ScTaPb₂ [Amm2] by PBEsol -> electronic DOS in a window of about ±0.4 eV centered on the Fermi energy 0.743 states/eV per atom
spinel FeCr2S4 [Fd-3m], -1% biaxial strain in the (001) plane by PBE (remark: not the ground state; doubtful) -> electronic DOS in a window of about ±0.4 eV centered on the Fermi energy 0.657 states/eV per atom, spin polarization P close to the Fermi level -37.90 %